DFT results

We ran PBEsol on the (101̄0) surface of zirconium nitride (space group P6₃/mmc, hexagonal) (5.5 Å thick) and found that its work function φ is 3.92 eV. As measured, ZrN (Fm-3m) has a work function of 3.9 eV.

When the (001) surface of magnesium metagermanate (space group C2/m, monoclinic) (22.9 Å thick) is calculated with rigid-ion Morse (force field), the specific surface energy is 1.34 J m-2.

When ZrNb2Mn8Al (space group P3m1) is calculated with SevenNet-0 (machine-learned potential), the Hill-averaged shear modulus GH is 28.88 GPa, the Young's modulus (Voigt–Reuss–Hill average) is 82.23 GPa, the elastic stiffness c11 is 221.0 GPa, the elastic stiffness c12 is 160.1 GPa, the elastic stiffness c13 is 157.6 GPa and the elastic stiffness c33 is 228.4 GPa.

We ran r²SCAN on a substitutional La impurity at the Th site in thorium disilicide (space group I4₁/amd, tetragonal) (doped with 25% lanthanum) and found that its a is 4.188 Å, its c is 14.23 Å, its mean dopant–neighbour distance over the 12 closest atoms is 3.192 Å and its volumetric strain based on volume per atom is 1.270 %.

We ran HSEsol on a neutral In vacancy in spinel ZnIn2O4 (space group Fd-3m) (28-atom cell) and found that its calculated largest gap near EF is 0.744 eV, its calculated energy of the lowest unoccupied state relative to the highest occupied state is 0.000 eV, its total spin magnetic moment of the cell is 3 μ_B and its max. atomic spin moment ms is 0.437 μ_B.

When the (112̄0) surface of RhCo (space group R3̄m, rhombohedral) (6.5 Å thick) is calculated with PBE, the work function φ is 4.47 eV.

We ran r²SCAN on La₃YAl₄O₁₂ (space group Im3̄m, cubic) and found that its formation enthalpy is -3.59 eV/atom.

We ran r²SCAN on InGaAlN3 (space group Cm) (remark: doubtful: it includes the strain energy of another functional's geometry) and found that its formation enthalpy is -0.68 eV/atom.

When the (110) surface of beta-Sn (space group I41/amd) (10.3 Å film) is calculated with RPBE (remark: doubtful: it includes the strain energy of another functional's geometry), the specific surface energy is 0.36 J m-2. Experimentally, Sn (I41/amd) has a mean surface energy of 0.673 J/m² (at melting point, in vacuum, zero creep).

We ran LDA on the (001) surface of MnP-type PdSn (12.6 Å thick) and found that its work function φ is 4.49 eV.

When Ga₂PSb (space group Pm, monoclinic) is calculated with r²SCAN, the average bond length from Sb to its 4 closest atoms is 2.614 Å.

We ran PBE on the (110) surface of Ru2PtCoAl2 (space group P4mm) (4.1 Å film) and found that its calculated bandgap is 0.00 eV.

We ran SevenNet-0 (machine-learned potential) on Ba₄Hf₂Zr₂S₁₁O (space group I4/mmm, tetragonal) (remark: doubtful: the cell and its end members may not have kept one structure) and found that its alloy formation enthalpy from the P4/mmm parent compounds Ba₂HfZrO₆ and Ba₂HfZrS₆ is -3.282 meV atom⁻¹.

When the (001) surface of LuNi₄P₂ (space group P4₂/mnm, tetragonal) (8.9 Å thick) is calculated with PBEsol, the work function φ is 4.41 eV.

We ran PET-MAD-S 1.6+D3(BJ) (machine-learned potential) on a neutral Sb-on-S antisite (site 1 of 3) in Sb2STe2 (space group P1) (30-atom cell, from the pure elements) and found that its E_f is 0.52 eV.

When a two-dimensional crystal of 2H-tin disulfide (4 layers thick) is calculated with PET-OMat-S+D3(BJ) (machine-learned potential), the cleaving energy is 0.33 J m-2.